r2SCAN+rVV10 predicts that RbNa2PS4 (P-421c) has an electron effective mass of 0.71 m_0. r2SCAN+U+rVV10 gives Cs2Cu2MnCl6 (C2/m) an electron effective mass of 0.38 m_0. r2SCAN meta-GGA gives Y2AmF8 (C2/m) an electron effective mass of 0.64 m_0. r2SCAN meta-GGA gives Li2BiS3 (P-1) an electron effective mass of 0.38 m_0.